{"formula": "ZrSSe", "case": "atomically thin sheet, biaxially strained in plane by +1.6%", "xc": "PET-MAD-S 1.6+D3(BJ) (machine-learned potential)", "elastic strain energy [meV per atom]": 5.634, "mean in-plane stress (σxx + σyy)/2 (negative in compression) [N/m]": 1.360}
{"formula": "WS₂", "case": "atomically thin sheet, biaxially strained in plane by +1.6%", "xc": "Stillinger-Weber (force field)", "elastic strain energy [meV per atom]": 6.785, "mean in-plane stress (σxx + σyy)/2 (negative in compression) [N/m]": 2.321}